Computed values

When V_Sn⁰ in chalcopyrite CdSnP₂ in I4̄2d (Sn-rich) is calculated with r²SCAN+rVV10 (remark: ends as P on Sn's site beside a vacancy of P), the formation energy E_f is 2.0 eV.
When V_Ni⁰ in NiNb₃S₆ in P6₃22 (Ni-rich) is calculated with r2SCAN, the formation energy E_f is 1.0 eV.
When V_S⁰ in WSeS in P3̄m1 (S-rich) is calculated with r²SCAN+rVV10, the formation energy E_f is 3.5 eV.
When V_Se⁰ in Ge₄Se₉ in Pca2₁ (site 4a at 0.11 0.83 0.33, Se-rich) is calculated with r²SCAN+rVV10, the formation energy E_f is 0.7 eV.
We ran r²SCAN+rVV10 on a neutral Cl vacancy in Ba8As4Br3Cl in R-3m (Cl-rich) and found that its formation energy E_f is 4.9 eV.
We ran r2SCAN on V_N⁰ in Ti₂AlN in P6₃/mmc (N-rich) and found that its formation energy E_f is 5.1 eV.
We ran r2SCAN on V_Ge⁰ in Hf₂CuGe in P2₁/m (Ge-rich) and found that its formation energy E_f is 3.5 eV.
When V_Mo⁰ in Ti₃MoN₄ in Pm3̄m (Mo-rich) is calculated with r2SCAN (remark: Another defect let the crystal relax to a form that is 8 meV per atom lower, so the crystal may be unstable, though in a metal so small a gain may come from the sampling of k-points), the formation energy E_f is -1.1 eV.
We ran r2SCAN on V_Y⁰ in CsCl-type YIr (Y-rich) and found that its formation energy E_f is 4.4 eV.
We ran r2SCAN on V_Ni⁰ in γ-Ni₃₁Si₁₂ (site 2c at 0 0 0.4, Ni-rich) and found that its formation energy E_f is 0.6 eV.
When a neutral Ge vacancy in MnFeGe in P-3m1 (Ge-rich) is calculated with r2SCAN, the formation energy E_f is 1.8 eV.
We ran r2SCAN on V_N⁰ in Al₇C₃N₃ in P6₃mc (site 2b at 1/3 2/3 0.98, N-rich) and found that its formation energy E_f is 4.4 eV.
We ran r2SCAN on a neutral B vacancy in ErRh3B in Pm-3m (B-rich) and found that its formation energy E_f is 1.6 eV.
We ran r2SCAN on V_Cr⁰ in bcc Cr (Cr-rich) and found that its formation energy E_f is 2.9 eV. Experiment gives Cr (bcc, Im-3m) a vacancy formation energy of 2 eV.
We ran r2SCAN on V_O⁰ in BaGe₄O₉ in P321 (site 3f at 0.52 0 0.5, O-rich) and found that its formation energy E_f is 3.6 eV.
When a neutral Nb vacancy in GdNbO4 in C2/c (Nb-rich) is calculated with r2SCAN (remark: ends as O on Nb's site beside a vacancy of O), the formation energy E_f is 14.3 eV.